| Compound | Symmetry | Functional | Remark | Excess enthalpy over a mechanical mixture of P4/mbm CoInSn and P4/mbm CoSnPb [meV/atom] |
|---|---|---|---|---|
| Co4InSn4Pb3 | Amm2 | optB88-vdW | doubtful: it includes the strain energy of another functional's geometry | 0.158 |